DFT results

RPBE at r2SCAN's lattice gives Si on C's site next to interstitial F in 4H-SiC (P63mc) (4H polytype, charge +1, Cs symmetry, local vibrational mode: the highest of 2, in a phonon gap) (remark: its lab check passed, but had no case like this) a harmonic vibrational wavenumber of 697 cm⁻¹.
rev-vdW-DF2//r2SCAN+rVV10 gives the reaction Si-H* + Ru(EtCp)2 → Si-Ru(EtCp)* + EtCpH (Ru(EtCp)2 = bis(ethylcyclopentadienyl)ruthenium) at a full inhibitor layer of (dimethylamino)trimethylsilane (bound by SiMe3(NMe2) + H* → SiC3H9* + C2H7N; 3.4 per nm²) on OH/H-terminated Si(100)-(2×1) (one of each per dimer, all OH on the same side of the dimer row) (1.18 nm² supercell) (remark: not checked against measurements; crowded by its periodic images; from a constrained structure, not a true saddle) an activation energy E_a referenced to the adsorbed state of 7.70 eV.
DFT-r2SCAN predicts that a carbon dopant on an oxygen site in α-Al2O3 (charge -2, C1 symmetry, local vibrational mode: the highest of 2) has a mode kinetic energy fraction on the defect C of 0.81, a fraction of the mode's kinetic energy on one Al atom 1.87 Å from the defect C atom of 0.06, a fraction of the mode's kinetic energy on one Al atom 1.89 Å from the defect C atom of 0.03 and an inclination to the c axis of the motion of the carbon atom in the defect of 45 deg.
PBEsol ΔSCF on r2SCAN+rVV10 geometries gives an N atom (in C11H24HfN3, which has no bond to the surface; bonded to H, 2 C and Hf) of reacted HfCp(NMe2)3 (turned into C11H24HfN3 (with H from the slab, with no bond to the surface)) on Ru(0001) fully covered with fcc-site H (surface coverage 0.99 nm⁻²) (remark: not checked against measurements; other products may be lower; the hole is probably overscreened in this small cell; a charge-transfer final state, so the main line may lie higher) a ΔBE(N 1s) vs. N bonded to 2 C and Hf in HfCp(NMe2)3(g) (adsorbate-free surface work function added) of 2.73 eV.
a collision-limit estimate on ωB97M-V//PBE0-D3(BJ) predicts that the gas-phase reaction HfCp(NMe2)3 → Hf(NMe2)3 + Cp (remark: not checked against measurements) has an upper limit of log10 k∞ (k∞ in s⁻¹) at 200 °C of -26.8, an upper limit of log10 k∞ (k∞ in s⁻¹) at 300 °C of -18.6 and an upper limit of log10 k∞ (k∞ in s⁻¹) at 400 °C of -12.8.
DFT-PBEsol gives La-doped wurtzite GaN with La on 33.3% of cation sites ((0001) film, 0% epitaxial strain, one Ga32La16N48 SQS supercell, single-domain state) (remark: the same calculation in r2SCAN+rVV10 missed its lab check) a d33,eff of a clamped film along the film normal of 5.70 pm/V.
harmonic transition-state theory on rev-vdW-DF2 predicts that the migration of the cyclic ligand from Ni(cyclo[CCHCHCHCH])* onto the Al/Ni-terminated NiAl(110) surface, leaving a bare Ni adatom (remark: this method missed its lab check on barriers; no saddle was found on the path) has a log10 k_f(200 °C) in s⁻¹ of 3.7, a log10 k_f(300 °C) in s⁻¹ of 5.6, a log10 k_f(400 °C) in s⁻¹ of 6.9 and a log10(k_rev/s⁻¹) at 300 °C, per site at unit coverages of 10.8.
DFT-PBEsol gives rutile-type TiO2 with 4 Ce substituted for Ti per 8 formula units (one quasi-random cell, stress-free, space group P1, the ideal rutile cell's axes a ≤ b, single domain at 0 K and fixed strain) (remark: the same calculation in r2SCAN+rVV10 missed its lab check; the rutile cell is partly reconstructed; the cell is polar, so this may be a frozen ferroelectric's response; undoped rutile TiO2 comes out much too soft) a smallest principal static dielectric constant ε_s,min of 25.9, a principal static dielectric constant ε_2 (ε_1 ≤ ε_2 ≤ ε_3) of 39.3 and a static dielectric constant ε_s (largest principal component) of 42.4.
LC-ωPBE-D3(BJ)/SMD//B3LYP-D4 gives the aqueous cleavage of the Si-N bond of Si(NH2)2F-NHSiH3 (a cluster model of silicon nitride) by water (helped by H2PO4⁻) (3 further explicit waters, etchant at 1 mol/L, associative path) (remark: this method missed its lab check) a Gibbs energy of the eighth transition state relative to the separated reactants (Si-N breaks, 25 °C) of -29.9 kJ/mol and a Gibbs free energy of the product complex relative to the separated reactants at 25 °C of -71.4 kJ/mol.
DFT-HSE06 gives an O vacancy near the interface of amorphous SiO2 on amorphous InGaZnO4 (5.3 Å into the amorphous InGaZnO4 from interface 2, at a site bonded to 2 In + 2 Zn) (remark: one site in one model; shallow levels aren't counted; a lower structure may be missing) an equilibrium charge state over the entire bandgap of amorphous InGaZnO4 of 2 e.
HSE06-D3(BJ)//r2SCAN+rVV10 gives the reaction Ru(C6H6)(chd·H)* + H2 → Ru(chd·H)(H2)* + C6H6 (with the co-reactant's H-H bond parted) on amorphous Si3N4 with 4.3 NH2 and 4.3 NH per nm², carrying the product of N-H* + Ru(C6H6)(chd) → N-Ru(C6H6)(chd·H)* (1.16 nm² supercell) (remark: not checked against measurements; its edge-sharing tetrahedra may be unusually reactive; one patch of a glass that a learned potential made; the precursor's own reaction is doubtful; the slab has a lower form) an E(adsorbed products) − E(separated reactants) of -0.49 eV, an E(separated products) − E(separated reactants) of 0.52 eV and a byproduct desorption energy, E_des of 1.01 eV.
DFT-PBEsol predicts that the band of the O-C stretch of CH3 bonded to O (mixed with the skeletal bend at Si bonded to C and three O; Si-O stretch of O bonded to C and Si; the higher in wavenumber of 2 such; one mode per cell) at the reacting site after the step O-H* + SiPh(OMe)3 → O-SiPh(OMe)2* + MeOH on amorphous SiO2 surface with 4.1 OH groups per nm² (cell area 1.5 nm²) (remark: not checked against measurements; one small patch, and a learned potential made the glass; the product may have lower forms; rough, from few k-points) has a per-cell infrared absorption intensity summed over x and y in the surface plane of 180 km/mol.
ωB97M-V//r2SCAN+rVV10 gives the reaction Ge2H6 → Ge2H5* + H* (with the H going to the surface's N or O, opening one of the surface's Si-N bonds) on amorphous Si2N2O with 1.7 NH2, 3.4 OH and 3.4 NH per nm² (1.18 nm² cell) (remark: not checked against measurements; its edge-sharing tetrahedra may be unusually reactive; one patch of a glass that a learned potential made; the slab has a lower form) an E(adsorbed products) − E(separated reactants) of -0.04 eV.
harmonic transition-state theory on r2SCAN+rVV10//rev-vdW-DF2 predicts that the step Ti(C2H5)I3* + H* → TiI3* + C2H6* on the Al-terminated γ-TiAl(110) surface (remark: the same calculation in rev-vdW-DF2 missed its lab check on barriers; a much lower path may exist; the slab's lower magnetic state isn't used) has a log10 of the forward rate coefficient in s⁻¹ per surface site at 200 °C, for unit coverages of the reactants of -2.6, a log10 of the forward rate coefficient in s⁻¹ per surface site at 300 °C, for unit coverages of the reactants of 0.2, a log10 of the forward rate coefficient in s⁻¹ per surface site at 400 °C, for unit coverages of the reactants of 2.2 and a log10(k_rev/s⁻¹) at 300 °C, per site at unit coverages of -1.5.
ωB97M-V//ωB97X-D3(BJ) gives the gas-phase ion-pair formation e⁻ + AsOF2 → AsF2⁺ + O⁻ + e⁻ (remark: not checked against measurements) an E_th (thermochemical, 0 K) of 10.87 eV.
HSE06 on r2SCAN+rVV10 geometries predicts that wurtzite AlN with Sc on 41.7% of the cation sites, with the dopants filling adjacent basal planes in turn (stress-free, Al28Sc20N48 cell, lowest unconstrained path found for polarization reversal in 48 formula units) (remark: not checked against measurements; its saddle is one of uniform reversal) has a polarisation switching barrier of 47.9 meV per formula unit.
DFT-r2SCAN predicts that the fcc Rh(111) / Ir2Si-terminated MnP-type IrSi(101) junction (listed from the bottom up, matched at 12:3 surface cells, strained by up to 2.4%, close-packed rows parallel) (remark: an idealized interface; a lower structure may exist) has an interface plane spacing, Rh (lower) / IrSi (upper) of 2.23 Å, a minimum Rh–Si distance across the lower Rh/upper IrSi interface of 2.30 Å and a minimum Rh–Ir distance across the lower Rh/upper IrSi interface of 2.69 Å.
RPBE predicts that Mo-doped Rh(111) with 0.25 ML Mo substituted in the surface layer (remark: the added element's arrangement is assumed) has a WF of 4.92 eV.
DFT-r2SCAN gives o-HfO2 (Pca2₁, polar) with 3.12% of O sites vacant and uncompensated ((001)-oriented film, -2% biaxial strain, Hf32O62 supercell) (remark: not checked against measurements) a cell length a of 5.140 Å, a lattice parameter b of 4.927 Å and a unit-cell parameter c of 5.109 Å.
HSE06//r2SCAN+rVV10 predicts that the InP(110) surface carrying 5.4 adsorbed chlorine atoms per nm², with no adsorbates beforehand (1.47 nm² surface cell) (remark: a rebuilt layer, which a real surface needn't reach; r2SCAN+rVV10 missed its lab check on level shifts) has a vacuum-referenced VBM of the slab's upper half of -7.24 eV and a LUMO level of the upper half of the slab relative to vacuum of -5.36 eV.
LAK on r2SCAN geometries predicts that SiC (polytype 3C, space group F-43m, dopant Ga, C-site dopant occupancy 6.25%, concentration 3.0×10²¹ cm⁻³) (without spin-orbit coupling, periodic arrangement of neutral dopant atoms, undoped bulk r2SCAN cell dimensions) (remark: not checked against measurements; its carriers are neither clearly free nor bound) has a magnetic moment per impurity atom of 0.55 Bohr magnetons, an on-site magnetic moment of gallium of 0.13 Bohr magnetons and a magnetic moment on the ligands of Ga of 0.08 Bohr magnetons.
r2SCAN on r2SCAN+rVV10 geometries gives the reaction Si-N + H2 → Si-H + H-N of one molecule with one Si-N bond in amorphous SiOCN containing 11 atomic percent hydrogen (modeled as Si40O40N18C10H14) (single representative site, bond length 1.73 Å, nearest neighbors 2 O, 1 N and 1 C for the attacked Si and 3 Si for the leaving N, Si–N–Si angles of 116° and 118° with the breaking bond) (remark: the same calculation in r2SCAN+rVV10 missed its lab check on reaction energies; the glass is a bond-switching model; the attacked bond doesn't fully break) an E(product) − E(empty glass) − E(free molecule) of 1.83 eV.
r2SCAN+rVV10 predicts that Er-doped wurtzite AlN with Er on 25% of cation sites (fully relaxed, single Al36Er12N48 SQS) has a unit-cell volume per cation site of 23.70 Å^3, a ratio of the c to the a lattice parameter of 1.560 and an average internal parameter u of 0.3896.
ωB97M-V/SMD//B3LYP-D4 with no outer waters predicts that the reaction [TaO(OH)3(H2O)2] + H4SiO4 ⇌ [Ta(H3SiO4)(OH)4(H2O)] + H2O in aqueous solution (ligand, in any protonation state: silicate) (remark: not checked against measurements, and ωB97M-V/SMD's mean absolute error on binding constants is 8.1 log units) has a log10(K_eq) at T = 25 °C of 5.0 and a standard Gibbs free energy of reaction at 25 °C of -28.5 kJ/mol.